Simulation summary

| crystal | space group | functional | N(E) within ~0.4 eV of EF [states/eV per atom] |
|---|---|---|---|
| Nb₂CN | I4/mmm | PW91 | 0.458 |